Computed values

amorphous InGaZnO4 of low density (4.75 g/cm³), O atom (bonded to 1 In, 1 Ga and 1 Zn at 1.82 to 2.15 Å), defect-free, quenched sample 6 by HSE06 on r2SCAN geometries (remark: such values missed their lab check; a learned potential made the glass) => quadrupole coupling C_Q of ¹⁷O 4.03 MHz
elementary step SiHCl$_2$* → SiHCl* + Cl* on the Ni-terminated (100) surface of δ-Ni$_2$Si (axes b < a < c) by r2SCAN+rVV10//rev-vdW-DF2 (remark: not checked against measurements) => reaction energy (each species adsorbed separately) -0.02 eV